Simulation summary

HfZrC₂ [R-3m], neutral point defect Zr_Hf, under +1% of biaxial strain in the (0001) plane ({111} on the underlying cubic axes), 32-atom cell, from the pure elements by MACE-MPA-0 (machine-learned potential) → defect formation energy 0.28 eV
ilmenite CdSnO₃ by HSEsol → calculated band gap 2.37 eV [measured: band gap 3.07 eV (ilmenite)]
TaNbAs₂ [Imm2] by r²SCAN → energy of formation -0.72 eV per atom
PtPd₂NiSi₂Ge₂ [Pm] by PBEsol → density of states within about 0.4 eV of the Fermi level 0.283 states/eV per atom, energy of mixing from PtPd2NiGe4 and PtPd2NiSi4 in the Pm structure 6.959 meV/atom
PbSe, (001) film, about 9 Å thick, with Ge for the outermost Pb by PBEsol → electron affinity 4.69 eV
GeSi5 [Imm2], (100) surface, 5.8 Å film, hydrogen-capped by PBE → ionization potential 4.80 eV
SnBiSbTe4, neutral Te vacancy (next to 3 Sb and 3 Sn) in a sheet, 28-atom cell, from the pure elements by PBEsol (remark: doubtful: it includes the strain energy of another functional's geometry) → defect formation energy 2.04 eV
Pb₂TeS [P4/mmm] by rev-vdW-DF2 → elastic Debye temperature 193.8 K
TaZrS₄ [P2/m], nanosheet, 2 layers by PBEsol → density of states within about 0.2 eV of the Fermi level 0.366 states/eV per atom
TiB (010) surface [Pnma], 4.6 Å film by PBEsol → work function 3.86 eV
Pt₃ZnS₆ [Cmmm] by r²SCAN → density of states within about 0.4 eV of the Fermi level 0.100 states/eV per atom
Cs₂AgInCl₄F₂ [I4/mmm] by PET-MAD-S 1.6 (machine-learned potential) → volume 25.9 Å³ per atom
ScCu₃In₂O₆ [C2/m], neutral point defect v_In, 36-atom cell by PBEsol → mean outward shift of the defect site's first shell of neighbours 0.261 Å, largest shift of a host atom 0.289 Å
AgAlS₂ (11-20) surface [P3m1], 8.7 Å film by PET-MAD-S 1.6 (machine-learned potential) → surface energy 0.41 J/m²
wurtzite ZnS (10-10) surface [P6₃mc], 6.6 Å film by HSE06@PBE → electron affinity 3.21 eV [measured: ZnS (zincblende, F-43m): electron affinity 3.9 eV]
Mo₃ReS₈ [Imm2], neutral point defect Re_Mo (site 1 of 2), 24-atom cell by r²SCAN+D3(BJ) (remark: doubtful) → density of states within about 0.4 eV of the Fermi level 0.349 states/eV per atom
AuBr, point defect S_Br in a sheet, 1 in 18 by HSE06 (remark: doubtful: the k-mesh, or the interpolation on it, may be too coarse) → calculated gap between filled and empty levels 0.243 eV, net spin moment of the cell 1 μB, largest spin moment on one atom 0.089 μB
VOCl [Pmmn], Se substituting for Cl, under +1.5% of biaxial strain in the (001) plane, 25% Se by r²SCAN+D3(BJ) → net spin moment of the cell 7 μB
GaAl4As5 [Imm2], (010) surface, 10.1 Å film by PBEsol → mean distance to the nearest neighbour 2.446 Å, distance between the film's outermost nuclei 8.486 Å, shortest distance between two atoms 2.425 Å
BaAg₂HfO₄ [C2/m] by MACE-MPA-0 (machine-learned potential) (remark: without LO-TO splitting) → top optical phonon 604 cm⁻¹
spinel MgRh₂O₄ [Fd-3m], point defect Au_Mg, 1 in 8 by r²SCAN → calculated widest gap near the Fermi level 0.880 eV, calculated gap between filled and empty levels 0.000 eV
FeF2 [P42/mnm], (001) surface, 7.1 Å film by PBE (remark: not the ground state) → ionization potential 4.20 eV
TiVSi₄ (110) surface [F222], 6.1 Å film by PBE → work function 4.23 eV
HfZr3C3N [R3m], W substituting for Hf, 1 in 4 by PBE (remark: doubtful: it includes the strain energy of another functional's geometry) → substitution energy 3.13 eV